Simulation summary

With rev-vdW-DF2, we obtain for CHC(ads) → CH(ads) + C(ads) on Cu(111) (remark: this method missed its lab check; the saddle has no imaginary mode on a rigid slab) an activation energy from the adsorbed reactant of 2.77 eV.
With harmonic transition-state theory on optB88-vdW//rev-vdW-DF2, we obtain for HF* + * → F* + H* on Si/Ti-terminated Ti5Si3(0001), with * a surface site (remark: the same calculation in rev-vdW-DF2 missed its lab check on barriers; the program warned about an electronic state) a log10 of the forward rate coefficient in s⁻¹ at 200 °C of 13.0, a log10 of the forward rate coefficient in s⁻¹ at 300 °C of 13.1, a log10 of the forward rate coefficient in s⁻¹ at 400 °C of 13.1, a log10 k_b (s⁻¹ per site, unit coverages) at 300 °C of -16.3 and a log10 of the fraction of gas-phase collisions with the surface that lead to reaction at 300 °C of 0.0.
Calculations on molybdenum substituting for zinc (Mo_Zn) in wurtzite ZnO [P6_3mc] (charge +4, atom: O with 1 Mo at 1.81 Å and 2 Zn at 2.17 Å, 1.8 Å from the defect) with r2SCAN ΔSCF (remark: such values missed their lab check; less sure, as charge may have moved towards the hole) yield an O 1s core-level shift relative to the perfect crystal of 2.90 eV and a screening contribution to the O 1s binding-energy shift with respect to the pristine crystal of -0.46 eV.
Calculations on titanium substituting for gallium (Ti_Ga) in wurtzite GaN (total spin moment of 0 μB in the +1 charge state and 1 μB in the 0 charge state) with hybrid DFT (HSE06) yield a trap level E_t − E_v (+/0) of 2.96 eV and a trap depth E_c − E_t (+/0) of 0.26 eV.
Calculations on the reaction H(surface) + 1/2 Cl2(g) → Cl(surface) + 1/2 H2(g) on Si(100)-(2×1):H (one H on each dimer atom) with 0.8 H per nm² replaced by Cl (1.18 nm^2 surface supercell) with HSE06//r2SCAN+rVV10 (remark: r2SCAN+rVV10 missed its lab check on metals) yield a ΔE_r averaged over coverage from 0 to this value of -1.64 eV.
With ωB97M-V//PBE0-D3(BJ), we obtain for the gas-phase reaction SiMe3(NHSiMe3) → SiMe3 + NHSiMe3 (remark: not checked against measurements) a bond-breaking enthalpy at 298 K of 489.3 kJ mol⁻¹, a Gibbs free energy change of the reaction at 298 K and 1 bar of 430 kJ mol⁻¹, a Gibbs free energy change of the reaction at 500 K and 1 bar of 388 kJ mol⁻¹ and a Gibbs free energy change of the reaction at 700 K and 1 bar of 347 kJ mol⁻¹.
With CCSD(T)//ωB97X-D3(BJ), we obtain for the gas-phase dissociative electron attachment e⁻ + VO(OMe) → V(OMe)⁻ + O (remark: not checked against measurements; some of this molecule's thresholds have a large triples correction) an E_th (thermochemical, 0 K) of 5.89 eV.
With scalar-relativistic r2SCAN, we obtain for an isolated P⁰–Cl⁰ atom pair (lowest-energy state found, separate α and β spatial orbitals) a ⟨S²⟩(R = 1 Å) of 2.01, a ⟨S²⟩(R = 1.1 Å) of 2.01, a ⟨S²⟩(R = 1.2 Å) of 2.01, a ⟨S²⟩(R = 1.3 Å) of 2.01, a ⟨S²⟩(R = 1.4 Å) of 2.01 and a ⟨S²⟩(R = 1.5 Å) of 2.01.
Calculations on the reaction [CHO2]* + Mo(CO)6 → [CHO2]Mo(CO)5* + CO at a full inhibitor layer of HCOOH (bound by HCOOH + OH* → CHO2* + H2O; 4.5 per nm²), less one molecule per cell, on a-Al2O3 with a surface OH coverage of 7.2 per nm² (lateral cell area 1.11 nm², under 10 Pa of gas) with transition-state theory on HSE06-D3(BJ)//r2SCAN+rVV10 (remark: not checked against measurements; an unconfirmed saddle; one patch of a glass that a learned potential made; the slab has a lower form; with estimated vibrations) yield a common logarithm of the net per-site reaction rate in s⁻¹ at 150 °C, competition from other reactions ignored of -9.0, a common logarithm of the net per-site reaction rate in s⁻¹ at 250 °C, competition from other reactions ignored of -7.3 and a common logarithm of the net per-site reaction rate in s⁻¹ at 350 °C, competition from other reactions ignored of -6.2.
With DFT (r2SCAN), we obtain for an added Mg atom in a-W2C (largest-void insertion with ionic relaxation, mean of the per-site values) (remark: a learned potential made the glass) a Q_B(Mg), relaxed site of 1.64 e, a Mg Bader volume at the local minimum of 4.7 Å3, a m_Mg at the local minimum of 0.0 μ_B and a separation of the magnesium atom from its closest neighbor in the relaxed state of 2.13 Å.
With harmonic transition-state theory on RPBE//rev-vdW-DF2, we obtain for the surface reaction cyclo[CH2CH2CH2CH2CH2CH](ads) → cyclo[CH2CH2CH2CH2CHCH](ads) + H(ads) on Ru(10-15) a log10 of the forward rate coefficient in s⁻¹ at 200 °C of 12.8, a log10 of the forward rate coefficient in s⁻¹ at 300 °C of 12.9, a log10 of the forward rate coefficient in s⁻¹ at 400 °C of 13.0 and a log10 k_b (s⁻¹ per site, unit coverages) at 300 °C of 6.5.
Calculations on an In atom (bonded to 5 O; 3.71 Å from the defect) at an O vacancy holding one H (charge +1; as H on metal; the missing O was bonded to 2 In and 2 Zn; nearest metals Zn at 2.0 Å, Zn at 2.1 Å, In at 2.1 Å, In at 2.4 Å and Zn at 3.4 Å) in amorphous In-Zn mixed oxide with a molar In-to-Zn ratio of 1:2 with LAK on r2SCAN geometries (remark: such values missed their lab check, which had only other elements; a learned potential made the glass) yield a quadrupole coupling constant C_Q of ¹¹⁵In of 98 MHz.
With DFT (r2SCAN), we obtain for O on N's site next to interstitial O in beta-Si3N4 [P63/m] (charge -1, on the N site with 3 Si at 1.73 Å, atom: O with 2 Si at 1.64 Å, part of the defect) a ground-state q_Bader(O) of -1.64 e.
With r2SCAN+rVV10, we obtain for the reaction [C4H9S]* + Ru(tmm)(CO)3 → [C4H9S]Ru(tmm)(CO)2* + CO (Ru(tmm)(CO)3 = tricarbonyl(trimethylenemethane)ruthenium) at a full inhibitor layer of butanethiol (bound by BuSH → C4H9S* + ½ H2; 5.9 per nm²) on bare Mo(110) (1.54 nm² cell) (remark: not checked against measurements; from a constrained structure, not a true saddle; other bonds change too) an energy of the transition state with respect to the separated reactants of 3.17 eV and an E_a from the adsorbed state of 3.55 eV.
Calculations on the reaction MoCl5 → MoCl4* + Cl* at a full inhibitor layer of trimethoxy(propyl)silane (bound by Si(nPr)(OMe)3 → SiC6H15O3* + ½ H2; 1.8 per nm²), less one molecule per cell, on bare (111) face of platinum (simulation cell cross-section 1.67 nm²) with optB88-vdW//r2SCAN+rVV10 (remark: not checked against measurements; its electronic state is in doubt) yield an energy of the transition state with respect to the separated reactants of -2.83 eV, an E_a from the adsorbed state of 0.19 eV, a ΔE‡ shift of the TS level by the inhibitor (inhibited − uninhibited, best site on each) of -0.49 eV and a reaction energy to the adsorbed products, relative to the separated reactants of -3.06 eV.
With ωB97M-V/SMD//B3LYP-D4, we obtain for the first transition state of the Si-N bond-breaking wet-etch reaction between aqueous HF and Si(NH2)2F-NHSiH3 (SiN_x cluster model) (3 further explicit waters, etchant at 1 mol/L, associative path; at this point: Si-F forms) a Wiberg bond index of the Si–N bond to the leaving group of 0.83, a net atomic charge of the silicon centre from intrinsic atomic orbitals of 1.89 e, an IAO-derived partial atomic charge on the N being displaced of -1.20 e and a forming-bond Si–F Wiberg index of 0.08.